DFT results

With MGGAC, we obtain for a neutral Cu vacancy (site 3 of 3) in Al5Cu7Ti in No. 5 (26 atoms/cell) a density of states within about 0.4 eV of the Fermi level of 0.364 states/eV per atom. Calculations on a neutral Pd antisite on the Au site in Bi4AuPd2 in No. 166 (28 atoms/cell) with rev-vdW-DF2 yield a density of states within about 0.4 eV of the Fermi level of 0.456 states/eV per atom. Calculations on InAl2Cu9 in No. 71 with DFT-LDA yield a density of states within about 0.4 eV of the Fermi level of 0.261 states/eV per atom. With SG4, we obtain for Sc4SbS4 in No. 12 a density of states within about 0.4 eV of the Fermi level of 0.333 states/eV per atom. With r2SCAN meta-GGA, we obtain for Rh3Cu2Ag2 in Cmcm a density of states within about 0.4 eV of the Fermi level of 0.816 states/eV per atom, a spin polarisation near the Fermi level of -15.61 %, a largest spin moment on one atom of 0.712 μB and an energy of mixing from Rh3Cu4 and Rh3Ag4 in the I4/mmm structure of 51.31 meV/atom. With vdW-DF-cx, we obtain for Ge at the Si position (next to 6 Fe, 1 Mn and 6 Si) in Fe3MnSi4 in No. 146 (sublattice concentration 1/16) a density of states within about 0.4 eV of the Fermi level of 0.873 states/eV per atom, a spin polarisation near the Fermi level of -7.32 %, a net spin moment of the cell of 3.168 μB and a largest spin moment on one atom of 0.471 μB. Calculations on Y5Si3 in No. 69 with r2SCAN meta-GGA yield a density of states within about 0.4 eV of the Fermi level of 1.003 states/eV per atom. With HSE12, we obtain for GaMnVC in No. 164 a density of states within about 0.4 eV of the Fermi level of 0.295 states/eV per atom, a spin polarisation near the Fermi level of 24.02 % and a largest spin moment on one atom of 3.141 μB.